DFT results

Compound  Space group  Case  Theory  Remark  Formation enthalpy [eV]
Cs2Li2ThSe4  C2/m  neutral Li-on-Se antisite (3-fold site), 27-atom cell, from the pure elements  MS1  doubtful: it includes the strain energy of another functional's geometry  5.53
hexagonal intermetallic BaPt4In6  #187  V_In[0] defect (11-fold site), vs. pure elements, 33 atoms/cell  DFT (r2SCAN)  -  1.82
cubic intermetallic CaYAgAl  #216  V_Ag[0] defect, vs. pure elements, 32 atoms/cell  DFT (PBEsol)  -  1.31
monoclinic Ga3AlN3As  #6  As_i[0] defect, vs. pure elements, 32 atoms/cell  r2SCAN+D4  doubtful: it includes the strain energy of another functional's geometry  3.96
tetragonal intermetallic Pt2CuZn  #139  V_Pt[0] defect, vs. pure elements, 32 atoms/cell  hybrid DFT (HSE06)  doubtful: it includes the strain energy of another functional's geometry  1.63
tetragonal intermetallic TaWIr6  #123  Ir_Ta[0] defect, vs. pure elements, 32 atoms/cell  DFT (PBEsol)  -  3.11
tetragonal intermetallic Sc2Cu2Bi  #127  N_i[0] defect, vs. pure elements, 30 atoms/cell  hybrid DFT (HSE06)  doubtful: it includes the strain energy of another functional's geometry  -1.61
trigonal Pb2CdSeTe2  #156  Cd_Te[0] defect (next to 6 Pb), vs. pure elements, 24 atoms/cell  DFT (PBEsol)  -  2.01
rhombohedral La2YLuO6 (lanthanum yttrium lutetium oxide)  #146  V_La[0] defect (site 1 of 2), vs. pure elements, 30 atoms/cell  r2SCAN+D3(BJ)-ATM  -  13.27
elpasolite Cs2NaInBr6  -  V_Br[0] defect, vs. pure elements, 30 atoms/cell  hybrid DFT (HSE06)  doubtful: it includes the strain energy of another functional's geometry  2.64
rhombohedral La8Ge3AsTe4  #166  V_Te[0] defect (site 2 of 2), vs. pure elements, 32 atoms/cell  DFT (r2SCAN)  -  4.57
hexagonal intermetallic HfRhSn  #190  V_Rh[0] defect (10-fold site), vs. pure elements, 36 atoms/cell  DFT (r2SCAN)  -  2.81
tetragonal Ca4La2As3O2  #139  O_i[0] defect, vs. pure elements, 44 atoms/cell  MACE-MPA-0 (machine-learned potential)  -  -4.92
Sn4Ge2S3Te3  Pm  neutral Sn-on-Te antisite (next to 6 Sn), 24-atom cell, from the pure elements  hybrid DFT (HSE06)  doubtful: it includes the strain energy of another functional's geometry  1.52
YTaN2O  Pmc21  neutral N vacancy (site 1 of 2), 40-atom cell, from the pure elements  DFT (LDA)  doubtful: it includes the strain energy of another functional's geometry  4.21
Ta4NbWP6  Imm2  neutral Nb-on-Ta antisite (site 2 of 4), 36-atom cell, from the pure elements  PET-OMat-S (machine-learned potential)  -  -0.17